Q: What does r2SCAN meta-GGA give for In4N2PAs [I-42m] (remark: metallic, and in good metals electrons carry most of the heat; the lattice part leaves out scattering by electrons, so may be too high)?
A: The lowest optical phonon frequency at Γ (imaginary shown as negative) is 80.75 1/cm, the directionally averaged lattice thermal conductivity κL at 300 K is 18.92 W m⁻¹ K⁻¹, the κL (⊥ c, 300 K) is 20.70 W m⁻¹ K⁻¹, the κph ∥ c at 300 K is 15.37 W m⁻¹ K⁻¹ and the orientation-averaged phonon thermal conductivity at 300 K for isotopically pure material is 18.96 W m⁻¹ K⁻¹.

Q: What does DFT (PBEsol) give for cubic ClCsO₄ [F-43m]?
A: The lowest optical phonon frequency at Γ (imaginary shown as negative) is 45.91 1/cm.

Task: estimate the r2SCAN meta-GGA result for KRb2InF4 [Pm].
Answer: lowest optical phonon frequency at Γ (imaginary shown as negative) -145.6 1/cm, direction-averaged optical dielectric constant 2.546 and isotropically averaged refractive index n(λ → ∞) 1.595

Q: What does r2SCAN meta-GGA give for CaGeRh₂Tl [I4mm] (at 5 GPa)?
A: The lowest optical phonon frequency at Γ (imaginary shown as negative) is 88.45 1/cm.

Q: What does DFT (PBEsol) give for BrCl₃CsOV [P1] (+2% biaxial strain in the (100) plane, other dimensions held)?
A: The lowest optical phonon frequency at Γ (imaginary shown as negative) is 33.55 1/cm.

Q: What does PET-MAD-S 1.6 (machine-learned potential) give for hexagonal molybdenum phosphide (+1.6% uniaxial strain along [1-100])?
A: The lowest optical phonon frequency at Γ (imaginary shown as negative) is 339.2 1/cm.

Task: estimate the DFT (PBEsol) result for Al₄CoRu₂ [R-3m] (-2% uniaxial strain along [11-20]).
Answer: lowest optical phonon frequency at Γ (imaginary shown as negative) 106.2 1/cm

Task: estimate the DFT (PBEsol) result for AsBi₄Ga₃In₂ [Imm2] (remark: metallic, and in good metals electrons carry most of the heat; the lattice part leaves out scattering by electrons, so may be too high).
Answer: lowest optical phonon frequency at Γ (imaginary shown as negative) 21.37 1/cm, directionally averaged lattice thermal conductivity κL at 300 K 2.448 W m⁻¹ K⁻¹ and orientation-averaged phonon thermal conductivity at 300 K for isotopically pure material 2.452 W m⁻¹ K⁻¹